Q: What does r²SCAN give for orthorhombic Pb₄Zr₂Sb₂O₁₃ (No. 44)?
A: The electron effective mass is 0.37 electron masses.

Q: What does r²SCAN give for orthorhombic Hf₃TiN₄ (No. 25) (-1.5% uniaxial strain along [001]) (remark: doubtful)?
A: The density of states within about 0.2 eV of the Fermi level is 0.282 states/eV per atom.

Task: estimate the PBEsol result for cubic Cs₄CaPb₃Br₁₂ (No. 229).
Answer: hole mass (harmonic mean over directions) 0.262 m_e

Task: estimate the PBE result for a 2D sheet of BiSbSTe₂.
Answer: lowest optical phonon at the zone centre (negative if imaginary) 41.51 cm⁻¹